DFT results

1. BaPdBi in No. 187: r²SCAN+rVV10 main component V<sub>zz</sub> of the EFG tensor at Ba -4.75 ×10²¹ V/m², EFG asymmetry (Ba) 0.00, magnitude of C<sub>Q</sub>(Ba) 27.1 MHz, highest-frequency Ba NQR line 13.5 MHz, main component V<sub>zz</sub> of the EFG tensor at Pd 5.96 ×10²¹ V/m², EFG asymmetry (Pd) 0.00